Simulation summary

crystal & space group & system & theory & Ziman resistivity ρ$_{e}$-ph at T = 77 K (r²SCAN plus SOC correction, if any) [μΩ·cm] \\
\hline
Au$_{3}$NiY$_{4}$ & #25 & - & the Boltzmann equation for a metal (r²SCAN, scaled by Ziman's formula, with PBEsol's spin-orbit correction) & 6.16 \\
TaSiAs & #129 & spin-orbit: if heavy & the Boltzmann equation for a metal (r²SCAN, scaled by Ziman's formula, with PBEsol's spin-orbit correction) & 8.29 \\
Sn2SbAs & R-3m & spin-orbit: if heavy & the Boltzmann equation for a metal (r²SCAN, scaled by Ziman's formula, with PBEsol's spin-orbit correction) & 2.29 \\
BeZr$_{2}$SiTe & #187 & spin-orbit: if heavy & the Boltzmann equation for a metal (r²SCAN, scaled by Ziman's formula, with PBEsol's spin-orbit correction) & 2.84 \\
Hf$_{4}$BN$_{3}$ & #221 & spin-orbit: if heavy & the Boltzmann equation for a metal (r²SCAN, scaled by Ziman's formula, with PBEsol's spin-orbit correction) & 2.77 \\
ditantalum silicide (Ta$_{2}$Si) & #140 & spin-orbit: if heavy & the Boltzmann equation for a metal (r²SCAN, scaled by Ziman's formula, with PBEsol's spin-orbit correction) & 6.52 \\
Pd$_{2}$RhTh & #123 & spin-orbit: if heavy & the Boltzmann equation for a metal (r²SCAN, scaled by Ziman's formula, with PBEsol's spin-orbit correction) & 2.46 \\
Mg$_{2}$LuN$_{2}$ & #164 & spin-orbit: if heavy & the Boltzmann equation for a metal (r²SCAN, scaled by Ziman's formula, with PBEsol's spin-orbit correction) & 2.38 \\
inverse perovskite TlCa$_{3}$N & - & spin-orbit: if heavy & the Boltzmann equation for a metal (r²SCAN, scaled by Ziman's formula, with PBEsol's spin-orbit correction) & 9.04 \\
BiIn$_{2}$La$_{2}$Sb$_{3}$ & #6 & spin-orbit: if heavy & the Boltzmann equation for a metal (r²SCAN, scaled by Ziman's formula, with PBEsol's spin-orbit correction) & 9.96 \\
WZr$_{4}$Ge$_{3}$ & #162 & spin-orbit: if heavy & the Boltzmann equation for a metal (r²SCAN, scaled by Ziman's formula, with PBEsol's spin-orbit correction) & 24.41 \\
In3ScNa2Te6 & R-3m & - & the Boltzmann equation for a metal (r²SCAN, scaled by Ziman's formula, with PBEsol's spin-orbit correction) & 13.61 \\